DFT results

Task: estimate the DFT (r2SCAN) result for InGa2PSb2 (space group Cm).
Answer: mean distance from the P site to its 4 nearest neighbours 2.468 Å

Q: What does DFT (r2SCAN) give for InAl2GaP2Sb2 (space group Pm)?
A: The mean distance from the P site to its 4 nearest neighbours is 2.449 Å.